First-principles data

| crystal | space group | case | functional | Fermi-surface average of v$_{F}$ [10⁵ m/s] |
|---|---|---|---|---|
| Ag2InSn | Cmmm | +2% biaxial strain in the (010) plane | r2SCAN+rVV10 | 11.43 |